Crystal  System  Functional  Remark  Result
W on Ga's site near the interface of amorphous HfO2 on amorphous InGa3Zn2O8  0.9 Å into the amorphous InGa3Zn2O8 from interface 2, at a site bonded to 4 O  TASK  one site in one model; a metastable level in HSE06; the glass itself may hold the carrier  transition level above valence band of amorphous InGa3Zn2O8 (+1/0) 2.60 eV
near-interface Zn_Al in an a-Al2O3/a-InGa3Zn2O8 stack  at a depth of 2.0 Å in amorphous Al2O3 from interface 2, 4-fold coordinated by O  r2SCAN meta-GGA  one site in one model; involves a charge at which the stack's own anions bond to each other; not converged with the cell's size; the same calculation in HSE06 missed its lab check  transition level above valence band of amorphous InGa3Zn2O8 (+1/-1) 0.59 eV